orthorhombic YCr5Fe7 (#44) | r²SCAN | magnetisation μ0M: 0.86 T | spin polarisation P(EF): -21 %
Bi5Ga2O12 (C2/m) | r²SCAN | magnetisation μ0M: 0.044 T | spin polarisation P(EF): -70 %
monoclinic CrAm2TaO6 (#12) | r2SCAN+U | magnetisation μ0M: 1.05 T | spin polarisation P(EF): 100 %
cubic Cr2SnTe4 (#227) | r2SCAN+rVV10 | magnetisation μ0M: 0.36 T | spin polarisation P(EF): 47 %
tetragonal VNi8 (#139) | r²SCAN | magnetisation μ0M: 0.35 T | spin polarisation P(EF): -64 %
hexagonal V4GaC2Sb (#187) | r²SCAN | magnetisation μ0M: 0.11 T | spin polarisation P(EF): -2 %
triclinic Na2AgMnCl6 (#1) | r2SCAN+U | magnetisation μ0M: 0.20 T | spin polarisation P(EF): 100 %
tetragonal ZrV2Mn3 (#123) | r²SCAN | magnetisation μ0M: 0.44 T | spin polarisation P(EF): 6 %
orthorhombic NiRh2Pt5 (#69) | r²SCAN | magnetisation μ0M: 0.51 T | spin polarisation P(EF): -13 %
orthorhombic Na5FeF8 (#65) | r2SCAN+U | magnetisation μ0M: 0.30 T
monoclinic Tl3CeF6 (#14) | r2SCAN+U | magnetisation μ0M: 0.054 T
akatoreite (Mn9Al2Si8O24(OH)8) | r2SCAN+U | magnetisation μ0M: 0.095 T
NaTl2Cu2F6 (C2/m) | r²SCAN | magnetisation μ0M: 0.066 T | spin polarisation P(EF): -100 %
orthorhombic Fe3Pt2 (#43) | r²SCAN | magnetisation μ0M: 1.71 T | spin polarisation P(EF): -39 %
tetragonal Ca2YCu (#99) | r²SCAN | magnetisation μ0M: 0.051 T | spin polarisation P(EF): 37 %
monoclinic K2UPu2Se6 (#12) | r2SCAN+rVV10 | magnetisation μ0M: 0.39 T
trigonal Cu2Nb3S6 (#156) | r2SCAN+rVV10 | magnetisation μ0M: 0.009 T | spin polarisation P(EF): -8 %
monoclinic C8H8CuN2O6 (#14) | r2SCAN+rVV10 | magnetisation μ0M: 0.048 T
hexagonal Ti4CuGaC2 (#187) | r²SCAN | magnetisation μ0M: 0.065 T | spin polarisation P(EF): -9 %
VCrIrPt (Pmmm) | r²SCAN | magnetisation μ0M: 0.31 T | spin polarisation P(EF): -38 %
tetragonal Ti2MnCoPt2Ga2 (#115) | r²SCAN | magnetisation μ0M: 0.13 T | spin polarisation P(EF): -39 %
V2(PO4)3 (P21/c) | r2SCAN+U | magnetisation μ0M: 0.057 T
orthorhombic ScZnGa (#44) | r²SCAN | magnetisation μ0M: 0.035 T | spin polarisation P(EF): 14 %
KY2Ti2O5S2 (P4/mmm) | r²SCAN | magnetisation μ0M: 0.057 T | spin polarisation P(EF): 100 %